antipolar Pbca HfO₂ (211) slab in vacuum (2 cation layers), clean slab, indexed to a 10.0 × 5.2 × 5.0 Å bulk cell by PBEsol on r2SCAN+rVV10 geometries (remark: not checked against measurements; it may have no barrier to the lower form; only metastable) => surface energy (mean of both faces) 1.30 J/m², energy relative to the bulk monoclinic (P21/c) phase 946.7 meV per cation, magnitude of the difference between its faces' vacuum levels 0.00 eV
reactant-side complex (gas-phase protolysis, W(CH₃)₆ + N₂H₄ → W(NH₂NH)(CH₃)₅ + CH₄), multiplicity = 1 by r2SCAN-D4//ωB97X-D3(BJ) (remark: not checked against measurements) => enthalpy at 298 K relative to the separated reactants -43.4 kJ/mol
a-In–Ga–Zn–O with cation ratio In:Ga:Zn = 2:1:2, O atom (bonded to 3 In and 1 Zn; 3.86 Å from the defect) at interstitial H (charge -1; as H on metal; nearest metals Zn at 1.6 Å, Ga at 2.9 Å, In at 3.0 Å, Zn at 3.0 Å and In at 3.5 Å) by LAK on r2SCAN geometries (remark: such values missed their lab check; a learned potential made the glass; usually not the lowest form at this charge) => quadrupole coupling C_Q of ¹⁷O 2.27 MHz
dimerized Si(100)-(2×1) with one terminal Si-H bond per dimer atom, etch step H(g) → H (on the site's neighbour Si), with the surface's Si-Si parted (the first reaction of H• near the Sn-Si back bond of (*Si)2(*SiH)SnH; Sn in place of the reacting Si atom), computational cell spanning 1.18 nm² in the surface plane by r2SCAN+rVV10 (remark: its k-points omit Γ, so the gap may be too wide) => highest occupied level of the slab (before the step, relative to vacuum) -5.16 eV, lowest unoccupied level of the slab (before the step, relative to vacuum) -3.50 eV
alpha-Al₂O₃ (R-3c, rhombohedral), pair made of a vacancy on the aluminum sublattice and carbon at the aluminum position, charge +3, C3 symmetry, atom: the defect's C, with 3 O as neighbours by DFT-r2SCAN (remark: the ground state's spin is unsure) => single-atom (Einstein) wavenumber (stiffest axis, with all other atoms held) 1284 cm-1, single-atom (Einstein) wavenumber (middle axis, with all other atoms held) 1279 cm-1, single-atom (Einstein) wavenumber (softest axis, with all other atoms held) 719 cm-1
polar orthorhombic (Pca21) Hf0.5Zr0.5O2 with Eu on 12.5% of the cation sites and compensating vacancies on 3.12% of the O sites, stress-free, one quasi-random Hf14Zr14Eu4O62 cell, uniform polarization reversal with oxygen crossing the cation planes, through Pbcm by r2SCAN+rVV10 (remark: not checked against measurements) => switching barrier 162.5 meV per formula unit, energy of the reversed state relative to the start, with the dopants left in place 27.0 meV per formula unit, spontaneous polarization (half the charge switched along c) 69.5 μC/cm²
HCOOH(ad) on an Ir(211) slab preloaded with 1.6 C5H4Et groups per nm², 1.82 nm² of surface per periodic cell by rev-vdW-DF2 (remark: this method missed its lab check on clean surfaces; the clean surface's cell may differ in width) => change in adsorption energy from the clean surface (positive if weaker) 0.03 eV
hexagonal GaN, pair made of silicon at the gallium position and manganese at the gallium position, charge +1, spin 2, about Cs symmetry, nucleus: Ga with 4 N at 1.93 to 2.01 Å, 3.13 Å from the atom with the most spin, mean of 2 alike by DFT-HSE06 (remark: the isotropic part lacks core polarization) => isotropic ⁶⁹Ga hyperfine coupling a 11.5 MHz, axial ⁶⁹Ga hyperfine coupling b (A∥ = a + 2b) 0.74 MHz
Ruddlesden-Popper Sr5Ti4O13 with 4 Ca for Sr in 2 formula units, lowest arrangement found, stress-free, space group C2221, the ideal Ruddlesden-Popper cell's axes a ≤ b, single domain at 0 K and fixed strain by DFT-PBEsol (remark: the same calculation in r2SCAN+rVV10 missed its lab check) => permittivity between fields of ±1 MV/cm (along b) 170, polarization induced by 1 MV/cm (along b) 14.93 μC/cm², energy density stored at 1 MV/cm (along b) 5.16 J/cm³
amorphous GaZnO_x (Ga/Zn = 1/5), Zn atom (bonded to 4 O; 2.87 Å from the defect) at interstitial H (charge -1; as H on metal; nearest metals Zn at 1.6 Å, Zn at 1.6 Å, Zn at 2.8 Å, Zn at 2.9 Å and Zn at 3.2 Å) by DFT-r2SCAN (remark: such values missed their lab check; a learned potential made the glass; usually not the lowest form at this charge; includes a lasting rearrangement of the glass) => quadrupole coupling C_Q of ⁶⁷Zn 15.4 MHz, field-gradient asymmetry η 0.41
O on N's site with added H near the interface of Si3N4 on the polar faces of Al0.25Ga0.75N, 4.1 Å deep in Al₀.₂₅Ga₀.₇₅N, measured from interface 1, its cation face (0001) adjoining Si₃N₄ by TASK (remark: one site in one model; the passivant doesn't stay bonded at the defect; its depth differs with its charge; the same calculation in HSE06 missed its lab check) => transition level above valence band of Al0.25Ga0.75N (+2/0) 1.78 eV
Rh(CH₂CHCH₂)(CO)₂* → Rh(CH₂CHCH₂)(CO)* + CO* over RhAl(110) terminated by Al and Rh, C₂H₅ precoverage 4.0 nm⁻², 1.01 nm² of surface per periodic cell by harmonic transition-state theory on optB88-vdW//rev-vdW-DF2 (remark: the same calculation in rev-vdW-DF2 missed its lab check on clean surfaces' barriers; may be too fast, as any rise to the separated fragments isn't counted) => log10 of the reaction probability per collision from the gas (300 °C, if the layer doesn't block it) 0.0